According to r²SCAN, pyrite-type FeSe2 has a mean phonon frequency (Fe) of 257 cm-1 and a mean phonon frequency (Se) of 200 cm-1.